Computed values

Compound & System & Theory & Remark & Arrhenius activation energy at 400 °C, relative to the adsorbed state [eV] & Base-10 logarithm of the unimolecular rate constant from the adsorbed state in s⁻¹ at 400 °C & log10(k_−1/s⁻¹) for the reverse step at 400 °C & lg(rf / s⁻¹) per site, reverse reaction excluded, T = 400 °C \\
\hline
clean Mo(110) & reaction MoOF4 → MoOF3* + F* at a full inhibitor layer of (dimethylamino)trimethylsilane (bound by SiMe3(NMe2) → SiC5H14N* + ½ H2; 2.0 per nm²), 1.54 nm² periodic slab, gas held at 10 Pa & transition-state theory on optB88-vdW//r2SCAN+rVV10 & not checked against measurements; the inhibitors move aside, over an unknown barrier; with estimated vibrations & 0.13 & 12.3 & 12.2 & 4.2 \\